DFT results

Within a study of an altermagnet's splitting in HSE06 (with r²SCAN's k-mesh correction), orthorhombic La2CuO4 is found to have an average altermagnetic spin splitting (HSE06) of 0.010 eV. LiFeF4 (space group I4_1md, no. 109) was studied in a study of an altermagnet's splitting in HSE06 (with r²SCAN+rVV10's k-mesh correction), where its average altermagnetic spin splitting (HSE06) equals 0.060 eV. Within a test of r²SCAN's magnetic order (no splitting calculated), Li4CuF7 (space group F-43m) is found to have an average altermagnetic spin splitting (HSE06) of 0.000 eV. TlMnCl3 (space group Pnma, no. 62) was studied in a study of an altermagnet's splitting in HSE06 (with r²SCAN+U's k-mesh correction), where its average altermagnetic spin splitting (HSE06) equals 0.014 eV. Ni2PdF6 (space group P4_2/mnm, no. 136) was studied in a study of an altermagnet's splitting in HSE06 (with r²SCAN+U's k-mesh correction) (remark: from a coarse k-mesh), where its average altermagnetic spin splitting (HSE06) equals 0.026 eV. Within a test of r²SCAN+U's magnetic order (no splitting calculated), K4ScCr2F12 (space group Imma) is found to have an average altermagnetic spin splitting (HSE06) of 0.000 eV. Within a test of r²SCAN+rVV10's magnetic order (no splitting calculated), Rb2TaBr6 (space group I4/mmm, no. 139) is found to have an average altermagnetic spin splitting (HSE06) of 0.000 eV. Ca2Fe2O5 (space group Pmc21) was studied in a study of an altermagnet's splitting in HSE06 (with r²SCAN+U's k-mesh correction) (remark: from a coarse k-mesh), where its average altermagnetic spin splitting (HSE06) equals 0.016 eV. Within a study of an altermagnet's splitting in HSE06 (with r²SCAN+rVV10's k-mesh correction), K2TcCl6 (space group P2_1/c, no. 14) is found to have an average altermagnetic spin splitting (HSE06) of 0.005 eV. Within a study of an altermagnet's splitting in HSE06 (with r²SCAN's k-mesh correction), ordered Sr1.5Ca1.5Mn2O7 (space group Cm, no. 8) (remark: from a coarse k-mesh) is found to have an average altermagnetic spin splitting (HSE06) of 0.006 eV. Co2IBr3 (space group P2221) was studied in a study of an altermagnet's splitting in HSE06 (with r²SCAN's k-mesh correction) (remark: from a coarse k-mesh), where its average altermagnetic spin splitting (HSE06) equals 0.036 eV. Within a test of r²SCAN+U's magnetic order (no splitting calculated), MnAlCl5 (space group C2/c, no. 15) is found to have an average altermagnetic spin splitting (HSE06) of 0.000 eV.